Calculations on the reaction O-[C4H12NSi]* + WF6 → O-WF5* + [C4H12NSi]F at a full inhibitor layer of bis(dimethylamino)dimethylsilane (bound by SiMe2(NMe2)2 + H* → SiC4H12N* + C2H7N; 2.1 per nm²), less one molecule per cell, on non-crystalline SiO$_2$ with 4.1 surface OH groups per square nanometer (1.45 nm² periodic slab, gas held at 10 Pa) with transition-state theory on rev-vdW-DF2//r2SCAN+rVV10 (remark: not checked against measurements; one patch of a glass that a learned potential made; the reference layer relaxed to a lower form; the slab has a lower form; with estimated vibrations) yield a log10(net TOF / s⁻¹) at 250 °C, without competing reactions of -18.0, a log10(net TOF / s⁻¹) at 400 °C, without competing reactions of -14.1 and a log10(net TOF / s⁻¹) at 550 °C, without competing reactions of -11.6.